{"compound": "lone HF molecule on free-standing 2D h-BN with an 16-atom vacancy of four rings in a pyrene arrangement, the pore rim of 10 atoms each carrying one H", "system": "the relaxed defect's two sides differ, and one is called the upper, in its physisorption well on the upper side on the way in", "method": "r2SCAN+rVV10", "height of its centre of mass above the sheet's mid-plane [Å]": 0.06, "centre-of-mass distance from the centre of the defect measured parallel to the sheet [angstrom]": 0.85, "acute angle between the line from the molecule's F to its H and the sheet's normal [degrees]": 88, "molecular Bader charge [e]": -0.02, "closest approach of the molecule's H atoms to the sheet's H atoms [angstrom]": 1.81, "nearest F–H distance (F in the molecule, H in the sheet) [angstrom]": 2.30}